{"compound": "alpha-quartz SiO2", "system": "silicon-site carbon complexed with a hydrogen interstitial (C_Si–H_i), charge +1, C1 symmetry, local vibrational mode: the 6th highest of 6, mostly of atoms other than the defect's H and C, in a phonon gap", "method": "DFT-r2SCAN", "fractional contribution to the kinetic energy of the mode from one oxygen atom located 0.97 Å from the defect hydrogen": 0.51, "fraction of the mode's kinetic energy on a nearby Si atom": 0.38}